At the transition-state theory on optB88-vdW//r2SCAN+rVV10 (no better than guessing on published processes) level, the initial uptake of (cyclopentadienyl)tris(dimethylamido)hafnium after the inhibitor 3-hexyne (100 Pa; a full layer wherever it stays) on clean W(110) vs. amorphous SiO$_2$ with 4.1 OH/nm² (precursor at 10 Pa) (remark: r2SCAN+rVV10 missed its lab check on sticking probabilities; first steps on ideal surfaces, not a film's selectivity; one patch of a glass that a learned potential made; the slab has a lower form; this approach missed its lab check on selectivity; uptake on W(110) may be too low) shows a log10 of the uptake selectivity for W(110) over SiO$_2$ (ratio of rates) at 150 °C of -31.8, a log10 of the uptake selectivity for W(110) over SiO$_2$ (ratio of rates) at 250 °C of -27.8 and a log10 of the uptake selectivity for W(110) over SiO$_2$ (ratio of rates) at 350 °C of -25.1.